{"compound": "amorphous indium zinc oxide with an atomic In:Zn ratio of 2:1", "system": "O atom (bonded to 3 In and 1 Zn at 1.94 to 2.23 Å), pristine structure from quench run 5", "method": "r²SCAN with semicore states", "remark": "such values missed their lab check; a learned potential made the glass", "NQCC C_Q for ¹⁷O [MHz]": -1.52}
{"compound": "amorphous indium gallium oxide with an atomic In:Ga ratio of 1:5", "system": "O atom (bonded to 3 Ga at 1.86 to 1.91 Å) (the higher in coupling of 2 such), pristine structure from quench run 8", "method": "LAK on r²SCAN geometries", "remark": "such values missed their lab check; a learned potential made the glass", "NQCC C_Q for ¹⁷O [MHz]": 6.02}
{"compound": "amorphous Ga-Zn oxide (Ga:Zn = 5:1)", "system": "O atom (bonded to 3 Ga; 3.70 Å from the defect) at an O vacancy with one H 3.9 Å away (charge +1; as H on metal; the missing O was bonded to 3 Ga; the metals nearest to the vacant site are Ga at 1.8 Å, Ga at 2.1 Å, Ga at 2.4 Å, Ga at 2.9 Å and Ga at 3.2 Å)", "method": "r2SCAN meta-GGA", "remark": "such values missed their lab check; a learned potential made the glass", "NQCC C_Q for ¹⁷O [MHz]": 6.33, "electric field gradient asymmetry parameter": 0.06}
{"compound": "amorphous indium gallium oxide with an atomic In:Ga ratio of 1:2", "system": "O atom (bonded to 1 In and 2 Ga; 2.56 Å from the defect) at an O vacancy holding one H (charge -1; as H on metal; the missing O was bonded to 1 In and 2 Ga; nearest metals Ga at 1.6 Å, In at 1.7 Å, Ga at 2.1 Å, Ga at 3.2 Å and Ga at 3.8 Å)", "method": "HSE06 on r²SCAN geometries", "remark": "such values missed their lab check; a learned potential made the glass; metals trap two of the electrons, and in HSE06 such forms are almost never as stable as charge +1", "NQCC C_Q for ¹⁷O [MHz]": 4.35}
{"compound": "amorphous indium gallium oxide with an atomic In:Ga ratio of 2:1", "system": "O atom (bonded to 2 In and 1 Ga at 1.88 to 2.24 Å), pristine structure from quench run 6", "method": "LAK on r²SCAN geometries", "remark": "such values missed their lab check; a learned potential made the glass", "NQCC C_Q for ¹⁷O [MHz]": 4.14}
{"compound": "In-Ga-Zn oxide (amorphous, 2:1:3 metal atomic ratio)", "system": "O atom (bonded to 4 Zn; 3.86 Å from the defect) at an O vacancy holding one H (charge +1; as H on metal; the missing O was bonded to 1 In, 1 Ga and 2 Zn; nearest metals Zn at 1.8 Å, Zn at 1.9 Å, In at 2.2 Å, Ga at 2.3 Å and Zn at 3.4 Å)", "method": "HSE06 on r²SCAN geometries", "remark": "such values missed their lab check; a learned potential made the glass", "NQCC C_Q for ¹⁷O [MHz]": 4.27}